First-principles data

1. ZrCo4Pd (space group #216), neutral palladium vacancy, 24-atom cell: v2-sregTM electronic density of states near the Fermi level (within about 0.4 eV) 1.042 states/eV per atom, spin polarization near EF -64.27 %, total spin moment per cell 22.35 μB, maximum spin magnetic moment on a single atom 1.587 μB
2. BaCuCrAs2 (space group #119): DFT-r2SCAN electronic density of states near the Fermi level (within about 0.4 eV) 0.382 states/eV per atom, spin polarization near EF 95.33 %, maximum spin magnetic moment on a single atom 3.217 μB
3. LaZnSn (space group P63/mmc), Zr substituting for La (site 1 of 2), 1 in 12: DFT-PBEsol electronic density of states near the Fermi level (within about 0.4 eV) 0.332 states/eV per atom
4. Ti2Co (space group #227): OFR2 electronic density of states near the Fermi level (within about 0.4 eV) 1.195 states/eV per atom